Computed values

[DFT (PBEsol)] Cd1 Hg4 Se3 Te2 (100) (space group Imm2), 4.5 Å thick film: E_vac − E_CBM = 4.11 eV
[HSE12] lead(IV) sulfide (001) (space group Pa-3), 10.3 Å thick film: E_vac − E_CBM = 2.82 eV
[SCAN] Au1 Li1 S2 (100) (space group C2/m), 16.8 Å thick film: E_vac − E_CBM = 5.46 eV
[HSE06@PBE] PbCdSTe (space group R3m), (11-20) surface, 8.4 Å film: E_vac − E_CBM = 3.51 eV
[WC] In2 O6 Sn1 Sr1, thin (11-20)-oriented layer, film thickness ~11 Å, plane indexed on the ordered lattice, Se replacing the outermost O atoms: E_vac − E_CBM = 4.64 eV
[DFT (PBEsol)] rock-salt silver chloride (001) (space group Fm-3m), 8.2 Å thick film: E_vac − E_CBM = 4.43 eV [experiment: AgCl (Fm-3m): electron affinity 3 eV]
[DFT-LDA] Na2 Pd1 Se2 (100) (space group Cmc21), 7.4 Å thick film: E_vac − E_CBM = 3.63 eV
[r²SCAN+rVV10] platinum disulfide (space group Pbca), 2D form, layer count 4: E_vac − E_CBM = 3.99 eV
[BEEF-vdW] Ag1 B1 S2 (001) (space group C2/c), 11.6 Å thick film: E_vac − E_CBM = 4.20 eV
[r²SCAN+D3(BJ)] B1 In1 Sb2 (11-20) (space group P3m1), 4.0 Å thick film: E_vac − E_CBM = 4.22 eV
[SCAN+rVV10] Cs1 Li1 Mg1 S2 (100) (space group I-4m2), 8.3 Å thick film: E_vac − E_CBM = 1.77 eV
[HSE06 hybrid DFT] InAlSe2 (space group P-1), (010) surface, 15.1 Å film: E_vac − E_CBM = 3.94 eV
[DFT-LDA] As1 S6 Sb3, 2D form (remark: doubtful): E_vac − E_CBM = 4.66 eV
[HISS] Cd1 Pb1 Se4 Zn2 (100) (space group I-4), 12.2 Å thick film (remark: doubtful: the cells may differ in a second way, such as a distortion that only some of them made, so their differences needn't come from the stated change): E_vac − E_CBM = 4.20 eV
[HISS] Ga1 I5 Na4 (010) (space group C2/m), 9.1 Å thick film: E_vac − E_CBM = 1.93 eV
[HSE12s] Cu1 F6 Pt1 (10-10) (space group R-3), 7.2 Å thick film (remark: doubtful: this k-mesh is coarse for a metal): E_vac − E_CBM = 8.81 eV
[DFT (PBEsol)] ordered Mg0.5Zn0.5O (001) (space group I41/amd), 8.5 Å thick film: E_vac − E_CBM = 3.19 eV
[DFT (PBEsol)] magnesium ditelluride (010) (space group Pnnm), 10.6 Å thick film: E_vac − E_CBM = 4.12 eV
[r²SCAN+D3(BJ)] scandium polonide (11-20) (space group P63/mmc), 8.0 Å thick film: E_vac − E_CBM = 3.46 eV
[HISS] ordered Ba0.25Sr0.75S (110) (space group P4/mmm), 12.2 Å thick film: E_vac − E_CBM = 1.55 eV
[r2SCAN meta-GGA] Ge2 N4 Si1 (010) (space group P21/m), 7.6 Å thick film: E_vac − E_CBM = 4.77 eV
[r²SCAN+D3(BJ)] BiSb5Se6Te3 (space group Cm), sheet, 2 layers: E_vac − E_CBM = 4.64 eV
[SCAN] F8 Mg1 Sb2 (space group C2/m), 2D form, layer count 2: E_vac − E_CBM = 1.62 eV
[WC] ordered GeS0.25Se0.75, Te_Se center (site 1 of 2) in a sheet, x_Te = 8.33%: E_vac − E_CBM = 3.42 eV